First-principles data

Compound & Symmetry & System & Theory & WF [eV] & experimental value \\
\hline
tetragonal Mn$_2$CsP$_2$(101) slab & I4/mmm, No. 139 & 7.3 Å film & DFT (PBEsol) & 3.82 & - \\
rhombohedral Cu$_3$Ni$_2$(10$\bar{1}$1) slab & R$\bar{3}$m, No. 166 & 4.3 Å film & r2SCAN meta-GGA & 4.74 & - \\
GdSb & Fm-3m & (001) surface, 15.3 Å film & DFT (PBE) & 4.05 & - \\
NiAs-type CrTe & P63/mmc & (11-20) surface, 8.1 Å film & r2SCAN meta-GGA & 4.34 & - \\
PtTaHfSe$_6$ & - & substitutional As on the Se site (next to 1 Hf and 2 Ta) in a sheet, 1 in 18 & DFT-LDA & 4.87 & - \\
Pt2Si3 & P63/mmc & (0001) surface, 6.0 Å film & DFT (PBE) & 4.26 & - \\
orthorhombic ordered W$_{0.2}$Mo$_{0.8}$C(010) slab & Amm2, No. 38 & 21.7 Å film & r2SCAN meta-GGA & 4.23 & - \\
tetragonal CoRuSi$_2$(110) slab & P4/mmm, No. 123 & 4.1 Å film & DFT (PBE) & 4.94 & - \\
alpha-Ti(0001) slab & - & 9.2 Å film & DFT (PBEsol) & 4.55 & work function 4.45 eV (hcp, (0001) face) \\
hexagonal WTaN$_2$(11$\bar{2}$0) slab & P$\bar{6}$m2, No. 187 & 7.3 Å film & DFT (PBE) & 4.52 & - \\
PdSn4 & Ccce & (001) surface, 12.8 Å film & r2SCAN meta-GGA & 4.38 & - \\
Ti2CN & R-3m & (11-20) surface, 6.0 Å film & DFT-LDA & 4.05 & - \\